Computed values

We ran MACE-MPA-0 (machine-learned potential) on Sr2Lu2O5 (P4/mmm) (remark: without LO-TO splitting) and found that its highest phonon wavenumber at q = 0 (without LO–TO splitting) is 707 cm-1.

When Pt6GeSi2 (Fmmm) is calculated with PET-OMAD-S (machine-learned potential) (remark: without LO-TO splitting), the highest phonon wavenumber at q = 0 (without LO–TO splitting) is 361 cm-1.

When Ta3Y2S6 (R32) is calculated with PET-MAD-S 1.6 (machine-learned potential) (remark: without LO-TO splitting), the highest phonon wavenumber at q = 0 (without LO–TO splitting) is 362 cm-1.

We ran SevenNet-0 (machine-learned potential) on Mg4GaIn5 (P4/mmm) (remark: without LO-TO splitting) and found that its highest phonon wavenumber at q = 0 (without LO–TO splitting) is 165 cm-1.

When AgAl2Se4 (P-42m) is calculated with MACE-MPA-0 (machine-learned potential) (remark: without LO-TO splitting), the highest phonon wavenumber at q = 0 (without LO–TO splitting) is 339 cm-1.

When CaFe5 (P6/mmm) is calculated with PET-OMat-S (machine-learned potential) (remark: without LO-TO splitting), the highest phonon wavenumber at q = 0 (without LO–TO splitting) is 292 cm-1.

When C18H12ClN3O3 (P-1) (under an applied pressure of 2 GPa) is calculated with rVV10 (remark: without LO-TO splitting), the highest phonon wavenumber at q = 0 (without LO–TO splitting) is 3211 cm-1.

We ran optB88-vdW on AuPb (P63/mmc) (remark: without LO-TO splitting) and found that its highest phonon wavenumber at q = 0 (without LO–TO splitting) is 126 cm-1.